First-principles data

When CaSiN2 [Pna21] is calculated with HSE06, the calculated band gap is 4.81 eV. Experiment gives CaSiN2 (orthorhombic, Pbca) an optical gap of 4.16 eV (approximate value, diffuse reflection spectrum). When (CH3NH3)2NaRuBr6 [C2/m, no. 12] is calculated with r2SCAN+rVV10, the electron effective mass along the b axis is 2.2 m₀, the electron effective mass along [100] is 12 m₀ and the effective electron mass in the c direction is 25 m₀. When BiBr6CaRb [P312, no. 149] is calculated with r2SCAN+rVV10, the in-plane electron effective mass m*_ab is 1.2 m₀ and the effective electron mass in the c direction is 0.84 m₀. When Cl9Fe2Rb3 [P-3m1, no. 164] is calculated with r2SCAN+U+rVV10, the E(VB) − E(VB−1) in the spin channel of the valence-band maximum is 0.00 eV.